With r2SCAN+SOC + Boltzmann transport, we obtain for LaPt in Cmcm (remark: the same calculation in r2SCAN missed its lab check) an a-axis phonon-limited resistivity at 295 K of 21.5 μΩ-cm, a ρ_ph along the b axis at 295 K of 33.9 μΩ-cm, a ρ_c(295 K), phonon-limited of 15.9 μΩ-cm and a directionally averaged electron-phonon resistivity at 295 K of 21.6 μΩ-cm.
Calculations on rock-salt ScAs in Fm-3m with PBEsol + Boltzmann transport with electron-phonon scattering (remark: the same calculation in r2SCAN missed its lab check) yield a phonon contribution to the electrical resistivity at 295 K of 14.0 μΩ-cm and an electron mean free path λ at 295 K, from the ρλ product and the phonon-limited resistivity of 26.4 nm.
With PBEsol + Boltzmann transport with electron-phonon scattering, we obtain for LiIrAl2 in Fm-3m (remark: the same calculation in r2SCAN missed its lab check) a phonon contribution to the electrical resistivity at 295 K of 9.45 μΩ-cm and an electron mean free path λ at 295 K, from the ρλ product and the phonon-limited resistivity of 8.91 nm.
With PBEsol + Boltzmann transport with electron-phonon scattering, we obtain for Hf2Au in I4/mmm (remark: the same calculation in r2SCAN missed its lab check) an a-axis phonon-limited resistivity at 295 K of 26.8 μΩ-cm, a ρ_c(295 K), phonon-limited of 27.3 μΩ-cm, an electron-phonon resistivity ρ_e-ph at 295 K (inverse of the orientationally averaged conductivity) of 27.0 μΩ-cm and an electron mean free path λ at 295 K, from the ρλ product and the phonon-limited resistivity of 7.40 nm.